DFT results

With r²SCAN, we obtain for RhTi3C (Cmcm) a wavelength (dip in reflectance) of 430 nm and a reflectance (dip in reflectance) of 47 %.